Relaxed structures from a DFT study of SiHF adsorbed on Co/Si-terminated CoSi2(110)

They can include metastable forms and reference structures, such as a clean host or a free molecule. Learned potentials proposed many of the starting structures, and made any amorphous part.

A slab (Co30FHSi61), relaxed in rev-vdW-DF2 with the first 54 atoms held:
93
Lattice="11.3475 0 0 -3.7825 10.6985 0 0 0 25" pbc="T T F"
Co 0 0 6
Si 6.935 0.446 6
Si 9.456 1.337 6
Co 5.043 1.783 6
Si 0.63 2.229 6
Si 3.152 3.12 6
Co -1.261 3.566 6
Si 5.674 4.012 6
Si 8.195 4.904 6
Co 3.783 5.349 6
Si -0.63 5.795 6
Si 1.891 6.687 6
Co -2.522 7.132 6
Si 4.413 7.578 6
Si 6.935 8.47 6
Co 2.522 8.915 6
Si -1.891 9.361 6
Si 0.63 10.253 6
Si 1.261 0.446 7.891
Co 8.195 0.892 7.891
Si 3.783 1.337 7.891
Si 6.304 2.229 7.891
Co 1.891 2.675 7.891
Si 8.826 3.12 7.891
Si 0 4.012 7.891
Co 6.935 4.458 7.891
Si 2.522 4.904 7.891
Si 5.043 5.795 7.891
Co 0.63 6.241 7.891
Si 7.565 6.687 7.891
Si -1.261 7.578 7.891
Co 5.674 8.024 7.891
Si 1.261 8.47 7.891
Si 3.782 9.361 7.891
Co -0.63 9.807 7.891
Si 6.304 10.253 7.891
Co 0 0 9.783
Si 6.935 0.446 9.783
Si 9.456 1.337 9.783
Co 5.043 1.783 9.783
Si 0.63 2.229 9.783
Si 3.152 3.12 9.783
Co -1.261 3.566 9.783
Si 5.674 4.012 9.783
Si 8.195 4.904 9.783
Co 3.783 5.349 9.783
Si -0.63 5.795 9.783
Si 1.891 6.687 9.783
Co -2.522 7.132 9.783
Si 4.413 7.578 9.783
Si 6.935 8.47 9.783
Co 2.522 8.915 9.783
Si -1.891 9.361 9.783
Si 0.63 10.253 9.783
Co 0.628 6.232 11.617
Co -0.642 9.798 11.617
Si 1.253 0.447 11.69
Co 8.21 0.895 11.652
Si 3.788 1.318 11.668
Si 6.301 2.226 11.68
Co 1.903 2.683 11.66
Si 8.831 3.13 11.692
Si -0.01 4.011 11.701
Co 6.914 4.463 11.697
Si 2.529 4.903 11.706
Si 5.024 5.804 11.69
Si 7.58 6.693 11.698
Si -1.268 7.571 11.705
Co 5.681 8.028 11.67
Si 1.26 8.477 11.678
Si 3.771 9.366 11.685
Si 6.322 10.259 11.697
Si 6.909 0.446 13.506
Si 9.476 1.348 13.524
Co 5.045 1.766 13.528
Si 0.639 2.233 13.532
Si 5.555 4.014 13.52
Si 8.239 4.927 13.504
Si 1.816 6.715 13.541
Si 4.376 7.585 13.51
Si 6.971 8.478 13.517
Si 0.583 10.239 13.547
Co 0.009 0.003 13.573
Si 3.085 2.987 13.617
Co -1.26 3.576 13.574
Co 3.715 5.426 13.621
Si -0.581 5.824 13.562
Co -2.509 7.141 13.579
Co 2.501 8.924 13.553
Si -1.838 9.391 13.554
Si 3.067 4.453 15.504
F 1.685 4.771 16.288
H 3.946 3.882 16.569

A slab (Co30FHSi61), relaxed in rev-vdW-DF2 with the first 54 atoms held:
93
Lattice="11.3475 0 0 -3.7825 10.6985 0 0 0 25" pbc="T T F"
Co 0 0 6
Si 6.935 0.446 6
Si 9.456 1.337 6
Co 5.043 1.783 6
Si 0.63 2.229 6
Si 3.152 3.12 6
Co -1.261 3.566 6
Si 5.674 4.012 6
Si 8.195 4.904 6
Co 3.783 5.349 6
Si -0.63 5.795 6
Si 1.891 6.687 6
Co -2.522 7.132 6
Si 4.413 7.578 6
Si 6.935 8.47 6
Co 2.522 8.915 6
Si -1.891 9.361 6
Si 0.63 10.253 6
Si 1.261 0.446 7.891
Co 8.195 0.892 7.891
Si 3.783 1.337 7.891
Si 6.304 2.229 7.891
Co 1.891 2.675 7.891
Si 8.826 3.12 7.891
Si 0 4.012 7.891
Co 6.935 4.458 7.891
Si 2.522 4.904 7.891
Si 5.043 5.795 7.891
Co 0.63 6.241 7.891
Si 7.565 6.687 7.891
Si -1.261 7.578 7.891
Co 5.674 8.024 7.891
Si 1.261 8.47 7.891
Si 3.782 9.361 7.891
Co -0.63 9.807 7.891
Si 6.304 10.253 7.891
Co 0 0 9.783
Si 6.935 0.446 9.783
Si 9.456 1.337 9.783
Co 5.043 1.783 9.783
Si 0.63 2.229 9.783
Si 3.152 3.12 9.783
Co -1.261 3.566 9.783
Si 5.674 4.012 9.783
Si 8.195 4.904 9.783
Co 3.783 5.349 9.783
Si -0.63 5.795 9.783
Si 1.891 6.687 9.783
Co -2.522 7.132 9.783
Si 4.413 7.578 9.783
Si 6.935 8.47 9.783
Co 2.522 8.915 9.783
Si -1.891 9.361 9.783
Si 0.63 10.253 9.783
Co 0.614 6.245 11.619
Co -0.639 9.81 11.62
Si 1.252 0.443 11.703
Co 8.205 0.892 11.666
Si 3.791 1.338 11.707
Si 6.295 2.213 11.689
Co 1.909 2.674 11.658
Si 8.843 3.122 11.696
Si -0.002 4.009 11.688
Co 6.924 4.441 11.694
Si 2.514 4.92 11.666
Si 5.039 5.795 11.679
Si 7.576 6.678 11.693
Si -1.277 7.578 11.706
Co 5.686 8.026 11.655
Si 1.264 8.465 11.679
Si 3.777 9.35 11.686
Si 6.323 10.256 11.699
Si 6.913 0.423 13.51
Si 9.487 1.34 13.522
Si 0.647 2.231 13.538
Si 5.591 3.938 13.524
Si 8.24 4.913 13.508
Co 3.775 5.357 13.524
Si -0.579 5.809 13.55
Si 1.856 6.665 13.54
Si 4.386 7.562 13.506
Si 6.964 8.469 13.516
Si 0.591 10.18 13.543
Co 5.042 1.681 13.62
Si 3.02 3.177 13.616
Co -1.246 3.567 13.569
Co -2.517 7.13 13.577
Co 2.511 8.898 13.554
Si -1.84 9.371 13.56
Co -3.772 10.693 13.58
Si 3.933 2.032 15.505
F 3.062 0.917 16.295
H 4.256 3.034 16.567

A slab (Co30FHSi61), relaxed in rev-vdW-DF2 with the first 54 atoms held:
93
Lattice="11.3475 0 0 -3.7825 10.6985 0 0 0 25" pbc="T T F"
Co 0 0 6
Si 6.935 0.446 6
Si 9.456 1.337 6
Co 5.043 1.783 6
Si 0.63 2.229 6
Si 3.152 3.12 6
Co -1.261 3.566 6
Si 5.674 4.012 6
Si 8.195 4.904 6
Co 3.783 5.349 6
Si -0.63 5.795 6
Si 1.891 6.687 6
Co -2.522 7.132 6
Si 4.413 7.578 6
Si 6.935 8.47 6
Co 2.522 8.915 6
Si -1.891 9.361 6
Si 0.63 10.253 6
Si 1.261 0.446 7.891
Co 8.195 0.892 7.891
Si 3.783 1.337 7.891
Si 6.304 2.229 7.891
Co 1.891 2.675 7.891
Si 8.826 3.12 7.891
Si 0 4.012 7.891
Co 6.935 4.458 7.891
Si 2.522 4.904 7.891
Si 5.043 5.795 7.891
Co 0.63 6.241 7.891
Si 7.565 6.687 7.891
Si -1.261 7.578 7.891
Co 5.674 8.024 7.891
Si 1.261 8.47 7.891
Si 3.782 9.361 7.891
Co -0.63 9.807 7.891
Si 6.304 10.253 7.891
Co 0 0 9.783
Si 6.935 0.446 9.783
Si 9.456 1.337 9.783
Co 5.043 1.783 9.783
Si 0.63 2.229 9.783
Si 3.152 3.12 9.783
Co -1.261 3.566 9.783
Si 5.674 4.012 9.783
Si 8.195 4.904 9.783
Co 3.783 5.349 9.783
Si -0.63 5.795 9.783
Si 1.891 6.687 9.783
Co -2.522 7.132 9.783
Si 4.413 7.578 9.783
Si 6.935 8.47 9.783
Co 2.522 8.915 9.783
Si -1.891 9.361 9.783
Si 0.63 10.253 9.783
Co 1.877 2.667 11.619
Co 6.948 4.46 11.649
Co -0.635 9.804 11.617
Si 1.252 0.44 11.706
Co 8.197 0.892 11.676
Si 3.777 1.344 11.676
Si 6.29 2.233 11.687
Si 8.839 3.124 11.696
Si -0.013 4.006 11.694
Si 2.525 4.88 11.662
Si 5.04 5.789 11.681
Co 0.637 6.235 11.656
Si 7.572 6.691 11.695
Si -1.268 7.58 11.708
Co 5.659 8.028 11.7
Si 1.243 8.458 11.675
Si 3.76 9.363 11.689
Si 6.316 10.26 11.697
Si 6.866 0.428 13.497
Si 9.492 1.344 13.515
Co 5.013 1.79 13.547
Si 5.644 4.008 13.505
Si 8.205 4.912 13.53
Co 3.774 5.328 13.525
Si -0.62 5.8 13.528
Si 4.267 7.578 13.498
Si 6.986 8.497 13.497
Co 0.01 0.009 13.579
Si 0.68 2.261 13.556
Si 3.1 3.105 13.556
Co -1.26 3.57 13.577
Si 1.836 6.568 13.62
Co -2.521 7.14 13.578
Co 2.404 8.955 13.584
Si -1.838 9.394 13.565
Si 0.53 10.282 13.593
Si 1.386 8.126 15.393
H 0.005 8.162 15.952
F 2.328 7.947 16.696

A slab (Co30FHSi61), relaxed in rev-vdW-DF2 with the first 54 atoms held:
93
Lattice="11.3475 0 0 -3.7825 10.6985 0 0 0 25" pbc="T T F"
Co 0 0 6
Si 6.935 0.446 6
Si 9.456 1.337 6
Co 5.043 1.783 6
Si 0.63 2.229 6
Si 3.152 3.12 6
Co -1.261 3.566 6
Si 5.674 4.012 6
Si 8.195 4.904 6
Co 3.783 5.349 6
Si -0.63 5.795 6
Si 1.891 6.687 6
Co -2.522 7.132 6
Si 4.413 7.578 6
Si 6.935 8.47 6
Co 2.522 8.915 6
Si -1.891 9.361 6
Si 0.63 10.253 6
Si 1.261 0.446 7.891
Co 8.195 0.892 7.891
Si 3.783 1.337 7.891
Si 6.304 2.229 7.891
Co 1.891 2.675 7.891
Si 8.826 3.12 7.891
Si 0 4.012 7.891
Co 6.935 4.458 7.891
Si 2.522 4.904 7.891
Si 5.043 5.795 7.891
Co 0.63 6.241 7.891
Si 7.565 6.687 7.891
Si -1.261 7.578 7.891
Co 5.674 8.024 7.891
Si 1.261 8.47 7.891
Si 3.782 9.361 7.891
Co -0.63 9.807 7.891
Si 6.304 10.253 7.891
Co 0 0 9.783
Si 6.935 0.446 9.783
Si 9.456 1.337 9.783
Co 5.043 1.783 9.783
Si 0.63 2.229 9.783
Si 3.152 3.12 9.783
Co -1.261 3.566 9.783
Si 5.674 4.012 9.783
Si 8.195 4.904 9.783
Co 3.783 5.349 9.783
Si -0.63 5.795 9.783
Si 1.891 6.687 9.783
Co -2.522 7.132 9.783
Si 4.413 7.578 9.783
Si 6.935 8.47 9.783
Co 2.522 8.915 9.783
Si -1.891 9.361 9.783
Si 0.63 10.253 9.783
Co 1.896 2.677 11.617
Co 5.661 8.021 11.649
Co -0.616 9.815 11.619
Si 1.267 0.438 11.676
Co 8.194 0.891 11.675
Si 3.792 1.343 11.707
Si 6.292 2.222 11.696
Si 8.849 3.118 11.689
Si 0.018 4.023 11.674
Co 6.95 4.453 11.701
Si 2.529 4.902 11.709
Si 5.037 5.79 11.695
Co 0.624 6.246 11.655
Si 7.569 6.692 11.681
Si -1.264 7.601 11.662
Si 1.274 8.476 11.695
Si 3.769 9.357 11.696
Si 6.318 10.248 11.687
Si 6.9 0.44 13.516
Si 9.525 1.354 13.496
Si 5.622 3.985 13.498
Si 8.342 4.904 13.498
Si 1.88 6.683 13.528
Co -2.511 7.153 13.525
Si 4.404 7.57 13.531
Si 6.965 8.473 13.504
Co -3.751 10.692 13.547
Co 5.035 1.774 13.579
Si 0.732 2.199 13.593
Si 3.1 3.088 13.565
Co -1.142 3.526 13.585
Co 3.781 5.343 13.578
Si -0.572 5.914 13.623
Co 2.522 8.912 13.577
Si -1.837 9.377 13.557
Si 0.581 10.22 13.556
Si -0.117 4.352 15.391
H 1.269 4.314 15.939
F -1.053 4.52 16.699

A slab (Co30FHSi61), relaxed in rev-vdW-DF2 with the first 54 atoms held:
93
Lattice="11.3475 0 0 -3.7825 10.6985 0 0 0 25" pbc="T T F"
Co 0 0 6
Si 6.935 0.446 6
Si 9.456 1.337 6
Co 5.043 1.783 6
Si 0.63 2.229 6
Si 3.152 3.12 6
Co -1.261 3.566 6
Si 5.674 4.012 6
Si 8.195 4.904 6
Co 3.783 5.349 6
Si -0.63 5.795 6
Si 1.891 6.687 6
Co -2.522 7.132 6
Si 4.413 7.578 6
Si 6.935 8.47 6
Co 2.522 8.915 6
Si -1.891 9.361 6
Si 0.63 10.253 6
Si 1.261 0.446 7.891
Co 8.195 0.892 7.891
Si 3.783 1.337 7.891
Si 6.304 2.229 7.891
Co 1.891 2.675 7.891
Si 8.826 3.12 7.891
Si 0 4.012 7.891
Co 6.935 4.458 7.891
Si 2.522 4.904 7.891
Si 5.043 5.795 7.891
Co 0.63 6.241 7.891
Si 7.565 6.687 7.891
Si -1.261 7.578 7.891
Co 5.674 8.024 7.891
Si 1.261 8.47 7.891
Si 3.782 9.361 7.891
Co -0.63 9.807 7.891
Si 6.304 10.253 7.891
Co 0 0 9.783
Si 6.935 0.446 9.783
Si 9.456 1.337 9.783
Co 5.043 1.783 9.783
Si 0.63 2.229 9.783
Si 3.152 3.12 9.783
Co -1.261 3.566 9.783
Si 5.674 4.012 9.783
Si 8.195 4.904 9.783
Co 3.783 5.349 9.783
Si -0.63 5.795 9.783
Si 1.891 6.687 9.783
Co -2.522 7.132 9.783
Si 4.413 7.578 9.783
Si 6.935 8.47 9.783
Co 2.522 8.915 9.783
Si -1.891 9.361 9.783
Si 0.63 10.253 9.783
Co 8.181 0.897 11.635
Co 1.877 2.659 11.603
Co 6.964 4.467 11.611
Co 5.652 8.013 11.636
Co -0.622 9.832 11.648
Si 1.232 0.437 11.704
Si 3.791 1.368 11.7
Si 6.291 2.253 11.697
Si 8.835 3.119 11.693
Si -0.002 4.006 11.703
Si 2.536 4.875 11.711
Si 5.054 5.77 11.698
Co 0.644 6.238 11.694
Si 7.567 6.695 11.688
Si -1.25 7.593 11.698
Si 1.26 8.472 11.699
Si 3.782 9.366 11.677
Si 6.297 10.248 11.692
Co 10.085 3.494 13.547
Si -0.727 5.766 13.531
Si 2.036 6.685 13.527
Co 8.783 7.18 13.536
Si 6.871 8.464 13.548
Co 2.552 8.959 13.524
Si -1.889 9.387 13.519
Si 0.664 10.32 13.526
Si 6.899 0.507 13.551
Si 9.397 1.294 13.552
Co 5.011 1.912 13.585
Si 0.666 2.218 13.552
Si 2.991 3.047 13.579
Si 5.884 4.067 13.606
Si 8.195 4.899 13.589
Co 3.879 5.194 13.573
Si 4.432 7.521 13.579
Co 7.533 10.689 13.582
Si 0.716 6.055 15.395
H 1.104 4.883 16.237
F 0.336 7.231 16.437
